compound; symmetry; system; theory; theoretical electronic band gap [eV]
tetragonal Ti3Nb2; I4/mmm; -; r²SCAN; 0.0
monoclinic Hf3TiS6Se2; Cm; nanosheet, layer number N = 1; LDA; 0.4